{"formula": "carbon (C)", "sg": "Fd-3m, No. 227", "case": "Si–vacancy pair (SiC–VC), charge -1, spin 1/2, about C2h symmetry, nucleus: C with 4 C at 1.54 to 1.56 Å, 1.54 Å from the atom with the most spin, mean of 4 alike", "xc": "HSE06", "isotropic HFCC for ¹³C [MHz]": -6.11, "anisotropic ¹³C HFC A_aniso (A∥ = A_iso + 2A_aniso) [MHz]": 0.56, "Voronoi spin population of the atom [electrons]": -0.001, "spin-up minus spin-down s occupation in the atom's PAW sphere [electrons]": -0.001, "p-projected spin magnetization within the atom's PAW sphere [electrons]": -0.002}
{"formula": "beta-carborundum", "case": "Ru substituting for Si (RuSi), 3C polytype, charge +1, spin 1/2, about D2d symmetry, nucleus: C with 4 Si at 1.88 to 1.89 Å, 3.63 Å from the atom with the most spin, mean of 4 alike", "xc": "r2SCAN on HSE06 geometries", "remark": "in a test radical the isotropic part was over 25% off the all-electron value", "isotropic HFCC for ¹³C [MHz]": 2.85, "anisotropic ¹³C HFC A_aniso (A∥ = A_iso + 2A_aniso) [MHz]": 1.02}